Calculated properties

According to r2SCAN+SOC + Boltzmann transport, niobium (remark: the phonons aren't converged) has a phonon contribution to the electrical resistivity at 295 K of 19.5 μΩ cm and a phonon contribution to the electrical resistivity at 373 K of 24.9 μΩ cm.